Calculated properties

rev-vdW-DF2 run on OsO₄ adsorbed on the bare (111) facet of Cu, coverage 1.14 per nm², intact finished: shortest interfacial Os-Cu bond, adsorbate Os to substrate Cu = 2.76 angstrom